Cr8HfNb3 (P3m1, No. 156)
functional: r2SCAN
net spin moment (with spin-orbit coupling): 0.16 μB per formula unit

Au2Rb2Se4Zr (C222, No. 21)
functional: r2SCAN+rVV10
mean Bader charge (Rb): 0.81 e
mean Bader charge (Au): -0.17 e
mean Bader charge (Zr): 1.85 e
mean Bader charge (Se): -0.79 e

AgGaP2S6 (C2, No. 5)
functional: r2SCAN+rVV10
mean electron effective mass: 0.42 m_e

F4K2Ra (I4_1/amd, No. 141)
functional: r2SCAN
energy above hull: 45 meV/atom
cohesive energy: 4.33 eV/atom
density: 4.46 g/cm³
formation energy with spin-orbit coupling: -3.372 eV/atom